Within r2SCAN+rVV10, a neutral W-site vacancy (V$_{\mathrm{W}}$) in cubic NbWCrMn (No. 216) (cell size N$_{atoms}$ = 32) is found to have a density of states within about 0.4 eV of the Fermi energy of 0.589 states/eV per atom, a spin polarization near E$_F$ of -37.16 %, a total spin magnetic moment of the cell of 5.155 μB and a largest local spin magnetic moment μ$_{spin}$ of 0.771 μB.

Mn substituting for Fe (Mn$_{\mathrm{Fe}}$) (next to 8 Fe) in cubic Fe$_5$Si$_3$ (No. 229) (doped with 5% manganese) was studied in PBEsol, where its density of states within about 0.4 eV of the Fermi energy equals 0.567 states/eV per atom, its spin polarization near E$_F$ equals 32.27 %, its total spin magnetic moment of the cell equals 14.55 μB and its largest local spin magnetic moment μ$_{spin}$ equals 2.501 μB.

A neutral Ni-on-Ag antisite (site 7 of 8) in NiAg8In5 (Pm) (28-atom cell) was studied in r2SCAN, where its density of states within about 0.4 eV of the Fermi energy equals 0.373 states/eV per atom.

tetragonal Rh$_3$Pt (No. 139) was studied in SOGGA, where its density of states within about 0.4 eV of the Fermi energy equals 1.516 states/eV per atom.

The neutral H interstitial (H$_{\mathrm{i}}$) in trigonal Ti$_6$GaSn$_2$ (No. 157) (cell size N$_{atoms}$ = 27) was studied in PBEsol, where its density of states within about 0.4 eV of the Fermi energy equals 0.874 states/eV per atom.

Within MS-PBEl, Li substituting for Ga (9-fold site) in LaPt6Ga4 (P-6m2) (1 in 12) is found to have a density of states within about 0.4 eV of the Fermi energy of 0.393 states/eV per atom.

Within r2SCAN+D3(BJ), orthorhombic Zr$_4$AlN$_2$ (No. 63) is found to have a density of states within about 0.4 eV of the Fermi energy of 0.386 states/eV per atom.

Al substituting for Fe (Al$_{\mathrm{Fe}}$) in cubic ZrFeCo$_4$ (No. 216) (1 in every 4 substituted) was studied in PBEsol, where its density of states within about 0.4 eV of the Fermi energy equals 1.259 states/eV per atom, its spin polarization near E$_F$ equals -56.80 %, its total spin magnetic moment of the cell equals 24.98 μB and its largest local spin magnetic moment μ$_{spin}$ equals 2.781 μB.

Vanadium substituting for Ti in NiAs-type titanium monoselenide (1 in every 18 substituted) was studied in PBEsol, where its density of states within about 0.4 eV of the Fermi energy equals 0.632 states/eV per atom.

Within r2SCAN, Cu substituting for Rh (Cu$_{\mathrm{Rh}}$) in tetragonal HfRhNi$_2$ (No. 123) (1 in every 8 substituted) is found to have a density of states within about 0.4 eV of the Fermi energy of 0.532 states/eV per atom, a spin polarization near E$_F$ of -36.93 % and a largest local spin magnetic moment μ$_{spin}$ of 0.221 μB.

Ge substituting for O (Ge$_{\mathrm{O}}$) in cubic iridium oxide (No. 205) (1 in every 32 substituted) was studied in PBEsol, where its density of states within about 0.4 eV of the Fermi energy equals 0.595 states/eV per atom.

Within PBEsol, monoclinic Fe$_2$Co$_3$Ni$_4$ (No. 12) is found to have a density of states within about 0.4 eV of the Fermi energy of 1.091 states/eV per atom, a spin polarization near E$_F$ of -52.58 % and a largest local spin magnetic moment μ$_{spin}$ of 2.620 μB.

Within r2SCAN+D3(BJ)+SOC, F substituting for S (F$_{\mathrm{S}}$) (site 4 of 4) in 6R-tantalum disulfide (1 in every 16 substituted) is found to have a density of states within about 0.4 eV of the Fermi energy of 0.501 states/eV per atom.

The neutral N interstitial (N$_{\mathrm{i}}$) in tetragonal TiTaAl$_4$ (No. 119) (cell size N$_{atoms}$ = 24) was studied in LDA, where its density of states within about 0.4 eV of the Fermi energy equals 0.523 states/eV per atom.

C substituting for O (C$_{\mathrm{O}}$) in hexagonal Sc$_3$ZnO (No. 176) (1 in every 6 substituted) was studied in PBEsol, where its density of states within about 0.4 eV of the Fermi energy equals 0.814 states/eV per atom.

Within N12, a neutral Cr-site vacancy (v$_{\mathrm{Cr}}$) (site 1 of 3) in orthorhombic V$_3$Cr$_5$ (No. 65) (cell size N$_{atoms}$ = 32) is found to have a density of states within about 0.4 eV of the Fermi energy of 0.990 states/eV per atom.

Nb substituting for Mo (next to 2 Mo and 6 Ta) in Ta5Mo3 (Pmm2) (1 in 12) was studied in HSE06, where its density of states within about 0.4 eV of the Fermi energy equals 0.772 states/eV per atom.

Au substituting for Co (Au$_{\mathrm{Co}}$) in orthorhombic HfCoSi (No. 62) (1 in every 8 substituted) was studied in BEEF-vdW, where its density of states within about 0.4 eV of the Fermi energy equals 0.698 states/eV per atom.

Within vdW-DF3-opt1, Sc substituting for Cu (Sc$_{\mathrm{Cu}}$) in L10 AuCu (No. 123) (1 in every 16 substituted) is found to have a density of states within about 0.4 eV of the Fermi energy of 0.314 states/eV per atom.

A neutral Mo-on-V antisite in V2Mo7 (P-3m1) (36-atom cell) was studied in r2SCAN+rVV10+SOC, where its density of states within about 0.4 eV of the Fermi energy equals 0.527 states/eV per atom.

cubic CuZnAs (No. 216) was studied in MS-B86bl, where its density of states within about 0.4 eV of the Fermi energy equals 0.237 states/eV per atom.

Within r2SCAN, Mg7Sn (I4/mmm) is found to have a density of states within about 0.4 eV of the Fermi energy of 0.367 states/eV per atom.

Within r2SCAN, Re substituting for Pd (Re$_{\mathrm{Pd}}$) in L12 FePd$_3$ (No. 221) (1 in every 24 substituted) (remark: doubtful) is found to have a density of states within about 0.4 eV of the Fermi energy of 0.763 states/eV per atom, a spin polarization near E$_F$ of -37.97 %, a total spin magnetic moment of the cell of 32.56 μB and a largest local spin magnetic moment μ$_{spin}$ of 3.485 μB.

Within PBEsol+SOC, Co6BGe2 (P-62m) is found to have a density of states within about 0.4 eV of the Fermi energy of 1.170 states/eV per atom, a largest local spin magnetic moment μ$_{spin}$ of 0.992 μB and a largest magnitude of the atomic orbital moment μ$_L$ of 0.044 μB.

The neutral N interstitial (N$_{\mathrm{i}}$) in tetragonal Ta$_4$AlS$_8$ (No. 119) (cell size N$_{atoms}$ = 26) was studied in HSE06, where its density of states within about 0.4 eV of the Fermi energy equals 0.182 states/eV per atom.

A neutral Ag self-interstitial (Ag$_{\mathrm{i}}$) in monoclinic SrAg$_6$Zn$_6$ (No. 12) (cell size N$_{atoms}$ = 26) was studied in HSE06, where its density of states within about 0.4 eV of the Fermi energy equals 0.260 states/eV per atom.

A neutral V vacancy (site 1 of 2) in ZrV3C4 (R-3m) (32-atom cell) was studied in PBEsol, where its density of states within about 0.4 eV of the Fermi energy equals 0.429 states/eV per atom.

Li substituting for Ga (Li$_{\mathrm{Ga}}$) in hexagonal HfNiGa (No. 189) (1 in every 9 substituted) was studied in PBEsol, where its density of states within about 0.4 eV of the Fermi energy equals 0.495 states/eV per atom.

Within HISS, a neutral Ru-on-Pt antisite in Ru2CoPtAl4 (Cmmm) (32-atom cell) is found to have a density of states within about 0.4 eV of the Fermi energy of 0.229 states/eV per atom, a spin polarization near E$_F$ of -12.17 %, a total spin magnetic moment of the cell of 3.804 μB and a largest local spin magnetic moment μ$_{spin}$ of 1.519 μB.

Within r2SCAN, rhombohedral Sc$_3$Cu$_7$Zn$_2$ (No. 166) is found to have a density of states within about 0.4 eV of the Fermi energy of 0.619 states/eV per atom.

Within HSE06, tetragonal ScZrAl (No. 107) is found to have a density of states within about 0.4 eV of the Fermi energy of 0.546 states/eV per atom.

RhCo3Ni2Al6 (C2/m) was studied in r2SCAN, where its density of states within about 0.4 eV of the Fermi energy equals 0.320 states/eV per atom, its spin polarization near E$_F$ equals 29.77 % and its largest local spin magnetic moment μ$_{spin}$ equals 0.925 μB.